Simulation summary

compound; symmetry; functional; permittivity at 633 nm (ε1); permittivity at 633 nm (ε2)
PtNi2Zr; I-4m2, #119; DFT-r2SCAN; 12; 23
ReCoSr2O6; R-3, #148; r2SCAN+U; 6.9; 2.5
Ag5La4Ca; P4/mmm, #123; DFT-r2SCAN; -3.7; 11
ordered Mg3.5Zn0.5Pd; P3m1, #156; DFT-r2SCAN; -16; 18
ZnPd5Sc2; Pbam, #55; DFT-r2SCAN; 12; 32
SrCa2Rh; Cmcm; DFT-r2SCAN; -4.7; 13
Al5Cu2Ca; Immm, #71; DFT-r2SCAN; 9.1; 33
SnGaPt4Sc2; Amm2, #38; DFT-r2SCAN; 0.75; 21
SrIn2Ga2; I4/mmm; DFT-r2SCAN; 0.43; 30
GaInCa; P-6m2, #187; DFT-r2SCAN; 9.5; 58
Y6NSe3S2; C2/m, #12; DFT-r2SCAN; -4.3; 7.7
TaNbNiP; P21/m; DFT-r2SCAN; 5.4; 23